First-principles data

Within DFT-HSE06, orthorhombic Na₃Li₃H₄At₂ (space group C222, #21) (remark: doubtful: it includes the strain energy of another functional's geometry) is found to have a mixing energy relative to Na₃H₂At and Li₃H₂At in the I4/mmm structure of 3.186 meV/atom.